We ran r2SCAN+rVV10 with HSE06 band edges on the orthorhombic bismuth sulfide (100)/tetragonal tin dioxide (100) heterojunction and found that its valence band offset E_v(film) − E_v(substrate) is 1.90 eV and its conduction band offset E_c(film) − E_c(substrate) is 0.670 eV.
We ran r2SCAN+rVV10 on hexagonal nickel nitride (11-21) on a tetragonal tellurium dioxide (100) substrate (remark: this method failed a lab check: work of separation) and found that its work of separation is 1.20 J/m².
When 1L-ZrSeS/1L-hafnium diselenide is calculated with r2SCAN+rVV10 with HSE06 band edges, the conduction band offset E_c(top layer) − E_c(bottom layer) is -0.113 eV.
We ran HSE06+SOC on the germanium–Al0.0625Ga0.9375As0.5P0.5 heterointerface on a (110) GaAs substrate (remark: this method failed a lab check: barrier for electrons) and found that its conduction band offset E_c(second layer) − E_c(first layer) is 0.200 eV.
We ran r2SCAN+rVV10 with HSE06 band edges on the cubic aluminum phosphide (110)/rock-salt lithium hydride (100) heterojunction, lattice match 2 and found that its valence band offset E_v(film) − E_v(substrate) is 0.651 eV and its conduction band offset E_c(film) − E_c(substrate) is -1.05 eV.
When rhombohedral calcium cyanamide (01-12) on a brownmillerite-type dicalcium aluminate (010) substrate is calculated with r2SCAN+rVV10, the work of separation is 1.40 J/m², the smallest cross-interface atomic separation is 1.92 Å and the interfacial dipole is -0.829 eV.
When Fm-3m NaCl(100) on Pmc21 AlInN2(100) [wurtzite (11-20)] is calculated with r2SCAN+rVV10 with HSE06 band edges, the valence band offset E_v(film) − E_v(substrate) is -3.15 eV and the conduction band offset E_c(film) − E_c(substrate) is 1.02 eV.
When fcc aluminum(111) on a cubic thorium(IV) phosphide (110) substrate, lattice match 3 is calculated with r2SCAN+rVV10, the smallest cross-interface atomic separation is 2.38 Å and the interfacial dipole is 0.0190 eV.
When the In0.4375Ga0.5625As0.875P0.125–Al0.9375Ga0.0625As0.25P0.75 heterointerface on a (001) GaAs substrate is calculated with HSE06+SOC, the conduction band offset E_c(second layer) − E_c(first layer) is 0.0856 eV, the valence band offset E_v(first layer) − E_v(second layer) is 0.857 eV, the calculated E_g(first layer) is 0.922 eV and the calculated E_g(second layer) is 1.86 eV.
When P63/mmc Ta3AlC2(0001) on Fm-3m Rb2Te(111) is calculated with r2SCAN+rVV10 with HSE06 band edges (remark: this method failed a lab check: a barrier's change between two metals on one substrate), the Schottky barrier Φ_n is -0.171 eV and the Schottky barrier Φ_p is 2.69 eV.
We ran r2SCAN+rVV10 with HSE06 band edges on the tetragonal Ba2HfS4(001)/tetragonal tin dioxide (100) heterojunction and found that its valence band offset E_v(film) − E_v(substrate) is 1.79 eV and its conduction band offset E_c(film) − E_c(substrate) is 0.559 eV.
When the α-Ti3SiC2(0001)/tetragonal copper aluminum disulfide (101) interface is calculated with r2SCAN+rVV10 with HSE06 band edges (remark: this method failed a lab check: a barrier's change between two metals on one substrate), the Schottky barrier Φ_n is 1.33 eV and the Schottky barrier Φ_p is 1.80 eV.
When the orthorhombic barium metasilicate (001)/hexagonal InGaO3(0001) heterojunction is calculated with r2SCAN+rVV10 with HSE06 band edges, the valence band offset E_v(film) − E_v(substrate) is -0.00737 eV and the conduction band offset E_c(film) − E_c(substrate) is 3.16 eV.
We ran r2SCAN+rVV10 on fcc aluminum(100) on a hexagonal scandium monotelluride (10-10) substrate and found that its work of separation is 0.653 J/m², its smallest cross-interface atomic separation is 2.81 Å and its contact potential is 0.738 eV.
When 1L-tungsten ditelluride/1L-WSSe is calculated with r2SCAN+rVV10 with HSE06 band edges, the conduction band offset E_c(top layer) − E_c(bottom layer) is -0.257 eV.
We ran r2SCAN+rVV10 on orthorhombic Bi2GeO5(100) on an orthorhombic magnesium germanium nitride (010) substrate and found that its work of separation is 2.59 J/m², its smallest cross-interface atomic separation is 1.84 Å and its interfacial dipole is -1.17 eV.
We ran r2SCAN+rVV10 with HSE06 band edges on the L10 NbIr(101)/ilmenite-type calcium stannate (0001) interface (remark: this method failed a lab check: a barrier's change between two metals on one substrate) and found that its Schottky barrier Φ_n is -0.190 eV and its Schottky barrier Φ_p is 4.99 eV.
When Td-TaIrTe4(001) on a fcc gold(111) substrate is calculated with r2SCAN+rVV10, the work of separation is 0.827 J/m², the smallest cross-interface atomic separation is 2.81 Å and the contact potential is -0.808 eV.
We ran r2SCAN+rVV10 with HSE06 band edges on the monoclinic niobium diantimonide (001)/orthorhombic barium titanate (100) interface (remark: this method failed a lab check: a barrier's change between two metals on one substrate) and found that its Schottky barrier Φ_n is 0.213 eV and its Schottky barrier Φ_p is 3.30 eV.
When the cubic cesium chloride (110)/cubic barium oxide (100) heterojunction is calculated with r2SCAN+rVV10 with HSE06 band edges, the valence band offset E_v(film) − E_v(substrate) is -2.52 eV and the conduction band offset E_c(film) − E_c(substrate) is 0.843 eV.
When ferroelectric orthorhombic hafnium oxide (210) on a M'-GdTaO4(001) substrate is calculated with r2SCAN+rVV10, the work of separation is 1.87 J/m², the smallest cross-interface atomic separation is 2.11 Å and the interfacial dipole is 0.389 eV.
We ran r2SCAN+rVV10 with HSE06 band edges on the hexagonal ScAl3C3(0001)/hexagonal gallium nitride (11-20) heterojunction and found that its valence band offset E_v(film) − E_v(substrate) is 2.45 eV and its conduction band offset E_c(film) − E_c(substrate) is -0.0165 eV.
When orthorhombic MgGeN2 [Pna21] is calculated with r2SCAN+rVV10, the formation energy is -0.8 eV atom⁻¹.
We ran r2SCAN+rVV10 on F-43m GaN(110) on I-42d SiO2(101) and found that its smallest cross-interface atomic separation is 1.70 Å.